Relaxed structures from a DFT study of Ca on Ga's site next to P on N's site in GaN (P63mc)

They can include metastable forms, forms that only their symmetry keeps from distorting, and reference structures, such as a clean host or a free molecule. Many lattices were held, and may come from another functional. Learned potentials proposed many of the starting structures, and made any amorphous part.

A supercell with the defect (1 Ca, 35 Ga, 35 N and 1 P atoms, net moment 1 μB), relaxed in r2SCAN:
72
Lattice="-7.9599 2.7574 5.1846 7.9599 -2.7574 5.1846 4.7759 8.2721 5.1846" pbc="T T T"
N -0.031 1.929 1.951
Ga -1.569 0.923 2.59
Ga 1.599 1.2 2.651
N 6.396 -1.846 4.549
N -1.512 0.919 4.527
N 4.789 0.918 4.527
N 3.147 3.629 4.541
N -0.014 3.697 4.537
N 1.608 0.939 4.593
N -3.185 3.663 4.555
Ga 4.823 -0.904 5.181
Ga -3.111 1.811 5.177
Ga 3.217 1.826 5.184
Ga 0.01 1.869 5.18
Ga 6.349 1.878 5.185
Ga -1.604 4.603 5.184
Ga 1.584 4.588 5.182
Ga 4.713 4.578 5.182
Ga 3.113 7.334 5.182
N 4.822 -0.901 7.109
N -3.085 1.832 7.139
N 3.218 1.822 7.111
N 0.007 1.871 7.11
N 6.342 1.873 7.132
N 4.713 4.537 7.134
N 7.995 4.523 7.136
N -1.6 4.608 7.131
N 1.581 4.576 7.132
N -4.724 4.66 7.135
N -0.037 7.315 7.111
N 3.075 7.355 7.14
P 6.363 7.351 7.225
Ga 1.604 1.015 7.731
Ga 0.108 9.134 7.719
Ga -1.519 0.914 7.784
Ga 4.787 0.917 7.787
Ga 7.929 0.99 7.776
Ga 3.147 3.628 7.785
Ga 9.574 3.629 7.784
Ga -3.175 3.673 7.767
Ga -0.019 3.695 7.784
Ga 6.347 3.7 7.767
Ga 4.521 6.306 7.841
Ga 8.205 6.298 7.841
Ga -1.615 6.437 7.789
Ga 1.525 6.406 7.787
Ga -4.751 6.468 7.79
N 1.592 1.238 9.631
N -3.48 9.043 9.619
N 0.305 9.019 9.62
N -0.04 3.742 9.727
N 3.212 3.705 9.719
N 6.343 3.677 9.71
N 9.486 3.662 9.723
N 1.616 6.37 9.724
N -1.612 6.472 9.739
N 4.762 6.434 9.782
N 7.995 6.42 9.789
Ca -1.58 10.096 9.817
Ga -0.004 1.907 10.366
Ga 3.201 1.881 10.367
Ga 1.602 4.562 10.365
Ga 4.777 4.586 10.366
Ga 7.925 4.558 10.367
Ga 0.043 7.31 10.365
Ga 3.151 7.369 10.355
Ga 6.375 7.355 10.386
N 1.605 4.572 12.317
N 4.782 4.587 12.293
N 3.153 7.37 12.29
N 6.377 7.351 12.412
Ga 4.691 6.397 12.905

A supercell with the defect (1 Ca, 35 Ga, 35 N and 1 P atoms, net moment 1 μB), relaxed in HSE06:
72
Lattice="-7.9599 2.7574 5.1846 7.9599 -2.7574 5.1846 4.7759 8.2721 5.1846" pbc="T T T"
N -0.031 1.929 1.951
Ga -1.57 0.923 2.59
Ga 1.599 1.217 2.654
N 6.395 -1.845 4.548
N -1.512 0.918 4.527
N 4.788 0.918 4.529
N 3.146 3.628 4.54
N -0.014 3.695 4.537
N 1.607 0.94 4.592
N -3.185 3.665 4.553
Ga 4.823 -0.904 5.182
Ga -3.111 1.811 5.171
Ga 3.216 1.827 5.185
Ga 0.009 1.868 5.182
Ga 6.35 1.877 5.182
Ga -1.603 4.602 5.183
Ga 1.583 4.587 5.18
Ga 4.712 4.577 5.178
Ga 3.114 7.332 5.177
N 4.821 -0.902 7.11
N -3.085 1.833 7.137
N 3.217 1.822 7.112
N 0.008 1.871 7.111
N 6.343 1.873 7.132
N 4.713 4.537 7.132
N 7.995 4.522 7.135
N -1.601 4.608 7.131
N 1.581 4.577 7.131
N -4.725 4.661 7.134
N -0.036 7.316 7.111
N 3.076 7.355 7.138
P 6.364 7.352 7.255
Ga 1.604 1.014 7.734
Ga 0.107 9.135 7.722
Ga -1.519 0.915 7.782
Ga 4.786 0.917 7.784
Ga 7.927 0.989 7.775
Ga 3.147 3.627 7.782
Ga 9.574 3.627 7.781
Ga -3.175 3.674 7.767
Ga -0.018 3.695 7.782
Ga 6.347 3.698 7.767
Ga 4.507 6.297 7.842
Ga 8.22 6.289 7.842
Ga -1.614 6.438 7.786
Ga 1.524 6.407 7.784
Ga -4.75 6.469 7.787
N 1.592 1.234 9.633
N -3.477 9.044 9.621
N 0.301 9.022 9.621
N -0.039 3.742 9.726
N 3.212 3.706 9.718
N 6.344 3.677 9.711
N 9.486 3.661 9.721
N 1.618 6.372 9.722
N -1.611 6.47 9.738
N 4.762 6.433 9.78
N 7.996 6.419 9.786
Ca -1.582 10.096 9.841
Ga -0.002 1.908 10.362
Ga 3.199 1.883 10.363
Ga 1.602 4.565 10.362
Ga 4.777 4.585 10.367
Ga 7.926 4.558 10.367
Ga 0.044 7.311 10.36
Ga 3.154 7.368 10.356
Ga 6.375 7.355 10.383
N 1.605 4.572 12.317
N 4.781 4.588 12.294
N 3.153 7.369 12.292
N 6.376 7.352 12.412
Ga 4.693 6.397 12.908

A supercell with the defect (1 Ca, 35 Ga, 35 N and 1 P atoms, net moment 1 μB), relaxed in PBEsol:
72
Lattice="-7.9599 2.7574 5.1846 7.9599 -2.7574 5.1846 4.7759 8.2721 5.1846" pbc="T T T"
N -0.029 1.929 1.956
Ga -1.567 0.923 2.593
Ga 1.599 1.184 2.652
N -1.513 0.92 4.53
N 4.79 0.919 4.53
N 3.15 3.63 4.545
N -0.013 3.698 4.54
N 6.397 -1.846 4.552
N 1.609 0.94 4.596
N -3.186 3.663 4.557
Ga 4.824 -0.904 5.18
Ga -3.114 1.811 5.182
Ga 3.217 1.827 5.184
Ga 0.01 1.869 5.18
Ga 6.35 1.878 5.187
Ga -1.604 4.602 5.187
Ga 1.586 4.588 5.185
Ga 4.716 4.582 5.187
Ga 3.117 7.335 5.186
N 4.824 -0.9 7.11
N -3.087 1.831 7.143
N 3.219 1.823 7.112
N 0.006 1.872 7.111
N 6.343 1.874 7.135
N 4.712 4.539 7.138
N 7.994 4.524 7.14
N -1.601 4.608 7.134
N 1.58 4.576 7.134
N -4.725 4.66 7.14
N -0.036 7.313 7.112
N 3.076 7.355 7.144
P 6.362 7.353 7.166
Ga 1.604 1.02 7.726
Ga 0.115 9.131 7.713
Ga -1.522 0.914 7.787
Ga 4.788 0.918 7.79
Ga 7.93 0.989 7.779
Ga 3.148 3.631 7.788
Ga 9.572 3.63 7.786
Ga -3.176 3.673 7.769
Ga -0.019 3.695 7.788
Ga 6.347 3.701 7.769
Ga 4.534 6.314 7.839
Ga 8.19 6.307 7.841
Ga -1.615 6.438 7.791
Ga 1.527 6.405 7.79
Ga -4.753 6.467 7.794
N 1.592 1.24 9.63
N -3.484 9.042 9.617
N 0.31 9.016 9.617
N -0.04 3.74 9.731
N 3.211 3.702 9.722
N 6.343 3.677 9.712
N 9.488 3.663 9.726
N 1.614 6.369 9.727
N -1.612 6.473 9.742
N 4.761 6.434 9.783
N 7.996 6.419 9.793
Ca -1.58 10.094 9.764
Ga -0.002 1.904 10.372
Ga 3.199 1.877 10.373
Ga 1.602 4.561 10.368
Ga 4.775 4.585 10.365
Ga 7.926 4.557 10.366
Ga 0.041 7.312 10.37
Ga 3.149 7.369 10.353
Ga 6.374 7.355 10.374
N 1.605 4.573 12.32
N 4.781 4.586 12.293
N 3.151 7.37 12.29
N 6.378 7.351 12.412
Ga 4.686 6.394 12.9

A supercell with the defect (1 Ca, 35 Ga, 35 N and 1 P atoms, net moment 1 μB), relaxed in RPBE:
72
Lattice="-7.9599 2.7574 5.1846 7.9599 -2.7574 5.1846 4.7759 8.2721 5.1846" pbc="T T T"
N -0.031 1.928 1.956
Ga -1.567 0.923 2.593
Ga 1.599 1.185 2.65
N -1.511 0.921 4.529
N 4.791 0.918 4.529
N 3.149 3.629 4.545
N -0.013 3.699 4.54
N 6.398 -1.848 4.552
N 1.609 0.937 4.594
N -3.186 3.662 4.558
Ga 4.824 -0.904 5.178
Ga -3.114 1.812 5.183
Ga 3.219 1.825 5.183
Ga 0.011 1.87 5.179
Ga 6.349 1.879 5.187
Ga -1.604 4.603 5.187
Ga 1.587 4.59 5.185
Ga 4.716 4.583 5.188
Ga 3.117 7.336 5.188
N 4.824 -0.899 7.109
N -3.087 1.833 7.143
N 3.22 1.82 7.112
N 0.007 1.871 7.111
N 6.342 1.875 7.135
N 4.713 4.539 7.138
N 7.993 4.524 7.14
N -1.601 4.609 7.134
N 1.581 4.575 7.134
N -4.724 4.659 7.139
N -0.039 7.314 7.111
N 3.074 7.357 7.144
P 6.361 7.354 7.168
Ga 1.604 1.015 7.726
Ga 0.112 9.133 7.711
Ga -1.52 0.913 7.787
Ga 4.789 0.917 7.791
Ga 7.929 0.991 7.779
Ga 3.146 3.629 7.788
Ga 9.574 3.63 7.786
Ga -3.176 3.672 7.768
Ga -0.019 3.695 7.788
Ga 6.347 3.703 7.769
Ga 4.533 6.315 7.837
Ga 8.188 6.308 7.839
Ga -1.616 6.438 7.793
Ga 1.524 6.405 7.79
Ga -4.751 6.468 7.794
N 1.592 1.232 9.634
N -3.48 9.045 9.619
N 0.307 9.018 9.619
N -0.042 3.739 9.731
N 3.212 3.701 9.722
N 6.343 3.676 9.711
N 9.488 3.664 9.725
N 1.614 6.367 9.727
N -1.612 6.475 9.742
N 4.763 6.436 9.782
N 7.994 6.421 9.791
Ca -1.578 10.091 9.783
Ga -0.003 1.902 10.373
Ga 3.199 1.874 10.373
Ga 1.601 4.558 10.368
Ga 4.776 4.586 10.364
Ga 7.924 4.559 10.365
Ga 0.04 7.312 10.371
Ga 3.148 7.37 10.35
Ga 6.375 7.355 10.374
N 1.606 4.572 12.32
N 4.782 4.586 12.292
N 3.151 7.372 12.288
N 6.378 7.35 12.409
Ga 4.689 6.397 12.898
